Fe3CuSb4Te4 in Pm was studied in DFT-HSE06 (remark: not the ground state; doubtful), where its volume equals 29.8 Å³/atom.
Within r2SCAN+rVV10, the (100) face of zirconium germanide Zr2Ge in I4/mmm, #139 (3.9 Å thick film) is found to have a density of states within about 0.2 eV of the Fermi level of 1.281 states/eV per atom.
intermetallic Rh3CuGa4 in I4/mmm, #139 was studied in DFT-PBEsol, where its energy of formation equals -0.52 eV/atom.
the potassium silver fluoride KAg3F6 in Cmmm, #65 was studied in PET-MAD-S 1.6 (machine-learned potential), where its highest zone-centre vibration of the computed cell equals 455.1 cm⁻¹.
Within TM, Zr6Co4AgAu in I4/mmm (remark: doubtful: it includes the strain energy of another functional's geometry) is found to have an energy of mixing from Zr3Co2Au and Zr3Co2Ag in the P4/mmm structure of 16.24 meV/atom.
intermetallic Rh5Cu(101) in P4/mmm, #123 (7.8 Å thick film) was studied in DFT-r2SCAN, where its surface energy equals 2.44 J/m2.
Within HISS, the (100) face of gallium aluminum antimonide Ga2Al3Sb5 in I-4m2, #119 (8.7 Å thick film) is found to have a computed smallest direct gap of 1.660 eV.
Cd substituting for In in TiAgZnIn in P4mm (1 in 8) was studied in DFT-r2SCAN, where its lattice constant a equals 2.990 Å, its lattice constant c equals 7.732 Å, its mean distance from the doped site to its 12 nearest neighbours equals 2.994 Å and its change in volume per atom equals -0.264 %.
Within DFT-r2SCAN, a F-on-O substitution (site 2 of 2) in magnesium vanadium oxide Mg5VO6 in C2/m, #12 (on 1 of 18 sublattice sites) is found to have a net spin moment of the cell of 10 μB and a largest spin moment on one atom of 2.619 μB.
The (001) face of nickel bismuth oxide NiBi2O6 in P4_2/mnm, #136 (14.7 Å thick film) was studied in DFT-PBEsol, where its work function equals 5.27 eV.
the copper indium oxide CuInO3 in R3m, #160 was studied in DFT-PBEsol, where its density of states within about 0.4 eV of the Fermi level equals 0.405 states/eV per atom.
The (11-20) face of strontium tin oxide SrSnO3 in R-3c, #167 (5.8 Å thick film) was studied in DFT-r2SCAN, where its surface energy equals 1.18 J/m2.